rhombohedral ScAlN₂ (R3̄m), uniaxially strained by +3% along [112̄0] by PET-OMat-S (machine-learned potential) => ΔE vs. the undeformed cell 9.102 meV atom⁻¹, σ_uniaxial (tensile > 0) 9.576 GPa
cubic Cs₄ZnCl₆ (Im3̄m), uniaxial ε_[001] = +3%, ε_⊥ = 0 by PBEsol => ΔE vs. the undeformed cell 1.257 meV atom⁻¹, σ_uniaxial (tensile > 0) 0.563 GPa
orthorhombic Ni₄SiGe₃ (Pmn2₁), uniaxially strained by -3% along [001] by PET-OMat-S (machine-learned potential) => ΔE vs. the undeformed cell 3.268 meV atom⁻¹, σ_uniaxial (tensile > 0) -2.515 GPa
tetragonal HoCoCd₂Ga₃ (P4̄m2), +1.5% biaxial strain parallel to (001) by MACE-MPA-0 (machine-learned potential) => ΔE vs. the undeformed cell 3.040 meV atom⁻¹, mean in-plane stress (negative in compression) 1.620 GPa
RuAl2 (Fddd), -1% uniaxial strain along [100] by r²SCAN => ΔE vs. the undeformed cell 1.519 meV atom⁻¹, σ_uniaxial (tensile > 0) -3.450 GPa
GeSi7 (P-43m), -2.25% biaxial strain in the (001) plane by PBEsol => ΔE vs. the undeformed cell 11.00 meV atom⁻¹, mean in-plane stress (negative in compression) -3.960 GPa
rhombohedral MgZnO₂ (R3̄m), uniaxial ε_[112̄0] = +3%, ε_⊥ = 0 by rigid-ion Morse (force field) => ΔE vs. the undeformed cell 7.853 meV atom⁻¹, σ_uniaxial (tensile > 0) 8.696 GPa
Cd2SnSiO6 (R3), -1.2% biaxial strain in the (10-10) plane by PET-OMat-S (machine-learned potential) => ΔE vs. the undeformed cell 2.544 meV atom⁻¹, mean in-plane stress (negative in compression) -2.807 GPa
triclinic SrFe₂P₄O₁₄ (P1̄), +3% biaxial strain parallel to (001) by MACE-MPA-0 (machine-learned potential) (remark: not the ground state) => ΔE vs. the undeformed cell 10.25 meV atom⁻¹, mean in-plane stress (negative in compression) 4.227 GPa
tetragonal KLaRu₂O₆ (I4̄2m), -0.75% biaxial strain parallel to (001) by MACE-MPA-0 (machine-learned potential) => ΔE vs. the undeformed cell 0.800 meV atom⁻¹, mean in-plane stress (negative in compression) -1.367 GPa
AlF3 (Pm-3m), -3% biaxial strain in the (001) plane by PBEsol => ΔE vs. the undeformed cell 26.75 meV atom⁻¹, mean in-plane stress (negative in compression) -12.15 GPa
monoclinic Hf₂ZrTiN₄ (Cm), -1.6% biaxial strain parallel to (001) by PET-OMat-S (machine-learned potential) => ΔE vs. the undeformed cell 9.041 meV atom⁻¹, mean in-plane stress (negative in compression) -8.195 GPa